Computed values

| Compound | Theory | Shortest distance across the interface [angstrom] | Interface dipole [eV] |
|---|---|---|---|
| I4̄2d CaGeN₂ (110) with a P3̄m1 Sb₂Te (0001) overlayer | r2SCAN+rVV10 | 2.04 | 1.23 |
| R3m cesium germanium iodide (112̄0) with a Fm3̄m nickel disilicide (110) overlayer | r2SCAN+rVV10 | 2.67 | 0.08 |
| Cmc2₁ aluminum tetraoxycarbide (110) with a Pm3̄m VIr₃ (111) overlayer | r2SCAN+rVV10 | 1.81 | 0.28 |
| F4̄3m indium arsenide (100) with an I4/mmm SrGa₄ (112) overlayer | r2SCAN+rVV10 | 2.46 | -1.44 |
| Pm3̄m strontium titanate (100) with a P6̄m2 tungsten mononitride (101̄2) overlayer | r2SCAN+rVV10 | 1.95 | 0.35 |
| Cmcm ScSi(010) on Pnma InSbS3(001) | r2SCAN+rVV10 | 2.47 | -1.71 |
| P42/mnm TaO2(100) on P63mc GaN(11-20) | r2SCAN+rVV10 | 1.85 | 1.31 |
| P3̄m1 GST (0001) with a Pnma dinickel germanide (101) overlayer | r2SCAN+rVV10 | 2.45 | 0.37 |